2H-barium nickel trioxide in P63/mmc, hexagonal, O-site Be (BeO), 1 out of 18 by HSE06 (remark: doubtful: the run may have ended in a false, metastable or unconverged electronic or spin state) -> computed largest eigenvalue gap in the neighborhood of the Fermi level 0.892 eV, computed highest occupied to lowest unoccupied eigenvalue gap 0.411 eV, net magnetic moment of the simulation cell (spin only) 2 μB, largest atomic spin magnetic moment 0.726 μB
rhombohedral BiAlO3 in R3c by r²SCANh -> computed largest eigenvalue gap in the neighborhood of the Fermi level 4.030 eV, computed highest occupied to lowest unoccupied eigenvalue gap 4.030 eV
LaO2 in C2/m, monoclinic, O-site P (PO) (5-fold site), 1 out of 36 by PBEsol -> computed largest eigenvalue gap in the neighborhood of the Fermi level 1.771 eV, computed highest occupied to lowest unoccupied eigenvalue gap 0.315 eV
InSe2, neutral In vacancy defect (VIn) in a sheet, calculated in a cell of 24 atoms by r2SCAN -> computed largest eigenvalue gap in the neighborhood of the Fermi level 0.690 eV, computed highest occupied to lowest unoccupied eigenvalue gap 0.000 eV
Ba2LaO6Ru in R-3, rhombohedral, O-site Br (BrO), 1 out of 18 by r2SCAN (remark: not the ground state) -> computed largest eigenvalue gap in the neighborhood of the Fermi level 0.765 eV, computed highest occupied to lowest unoccupied eigenvalue gap 0.000 eV
BaO14P4V2 in P-1, triclinic, O-site F (F_O) (site 5 of 7), 1 out of 28 by r2SCAN -> computed largest eigenvalue gap in the neighborhood of the Fermi level 1.578 eV, computed highest occupied to lowest unoccupied eigenvalue gap 0.000 eV
bismuth oxyselenide (Bi2O2Se) in I4/mmm, tetragonal, Se-site Te (TeSe), 1 out of 5 by HSE06 -> computed largest eigenvalue gap in the neighborhood of the Fermi level 0.954 eV, computed highest occupied to lowest unoccupied eigenvalue gap 0.954 eV
GeSi7 in R3m, rhombohedral, Si-site Al (AlSi) (site 12 of 14), 1 out of 42 by HSE06 (remark: doubtful) -> computed largest eigenvalue gap in the neighborhood of the Fermi level 0.819 eV
Cd3MgS3Te in Cm, monoclinic by HISS -> computed largest eigenvalue gap in the neighborhood of the Fermi level 1.845 eV, computed highest occupied to lowest unoccupied eigenvalue gap 1.845 eV
keatite (silicon(IV) oxide) by DD-PBE0 -> computed largest eigenvalue gap in the neighborhood of the Fermi level 10.42 eV, computed highest occupied to lowest unoccupied eigenvalue gap 10.42 eV [measured: SiO2 (phase not stated): band gap 9.0 eV (300 K)]
Y2S2Se in Immm, Cl substituting for S, 1 in 14 by HSE06+SOC (remark: doubtful: the cells may be in different spin or electronic states, so their differences needn't come from the stated change) -> computed largest eigenvalue gap in the neighborhood of the Fermi level 2.403 eV
Ag2SnSe3 in Cm by PBE0-1/3 -> computed largest eigenvalue gap in the neighborhood of the Fermi level 2.083 eV, computed highest occupied to lowest unoccupied eigenvalue gap 2.083 eV [measured: Ag2SnSe3 (phase not stated): band gap 0.81 eV (293 K, photoelectric measurements)]